Simulation summary

Sr2BiNbO6 (P4/mmm) was studied in PBE, where its density equals 6.113 g/cm³, its mean distance to the nearest neighbour equals 2.244 Å, its lattice constant a equals 4.278 Å, its lattice constant c equals 8.508 Å and its mean distance from the Bi site to its 6 nearest neighbours equals 2.204 Å.
Within r2SCAN, PtNi$_3$ (Pm$\bar{3}$m, no. 221) (lattice fixed to that of MnNi$_3$) is found to have a net magnetic moment of 0.68 μB/atom. When unstrained PtNi3 (Cu3Au type (L1_2), ordered, Pm-3m) is measured, the saturation moment per atom is 0.38 μB (annealed, ordered; extrapolated to 0 K).
In$_2$GaTe$_2$Se (Immm, no. 71) was studied in PET-OMat-S (machine-learned potential), where its volume equals 27.8 Å³/atom.
Within PBEsol, TiTaC$_2$ (R$\bar{3}$m, no. 166) is found to have a volume of 10.5 Å³/atom.
Within PBE, MnRhPdSn (F$\bar{4}$3m, no. 216) (at 15 GPa) is found to have a volume of 14.8 Å³/atom.
BaSrTi$_2$O$_6$ (Amm2, no. 38) was studied in PBEsol, where its lattice constant a equals 7.838 Å, its lattice constant b equals 5.579 Å, its lattice constant c equals 5.592 Å, its density equals 5.659 g/cm³, its mean distance to the nearest neighbour equals 2.062 Å and its shortest distance from O to its first shell of neighbours equals 1.881 Å.
Within CHGNet 0.3.0 (machine-learned potential), Ba3WO6 (R-3) (+1.6% biaxial strain in the (0001) plane, other dimensions held) is found to have an energy relative to the unstrained cell of 4.532 meV/atom and a mean in-plane stress, positive in tension of 2.323 GPa.
Within PBEsol, Ag$_2$TaNbO$_6$ (P4/m, no. 83) is found to have a hole mass (harmonic mean over directions) of 0.695 m_e.
La$_4$Y$_2$O$_9$ (C2/m, no. 12) ((100)-plane biaxial strain: -0.75%) was studied in PBEsol, where its volume equals 14.9 Å³/atom.
Within PBE, Au$_4$PbBi (F$\bar{4}$3m, no. 216) (+1.6% biaxial strain in (001), no Poisson relaxation) (remark: doubtful) is found to have an energy relative to the unstrained cell of 6.046 meV/atom.
LaIr$_5$ (P6/mmm, no. 191) was studied in vdW-DF-C09, where its density of states within about 0.2 eV of the Fermi level equals 1.294 states/eV per atom.
Pd$_3$Au$_2$CuSn$_2$ (Pmm2, no. 25) was studied in PBEsol, where its volume equals 16.3 Å³/atom.